First-principles data

Q: What does r2SCAN give for BaSr₂Ga in P4mm, #99?
A: The ρλ perpendicular to the c-axis is 27.45 10⁻¹⁶ Ω m² and the out-of-plane (c-axis) ρλ product is 46.50 10⁻¹⁶ Ω m².

Task: estimate the SevenNet-l3i5 (machine-learned potential) result for WMo₂ in Fd-3m, #227 (using the WCr₂ cell parameters).
Answer: min. optical phonon freq. at Γ (imag. as negative) 107.6 cm⁻¹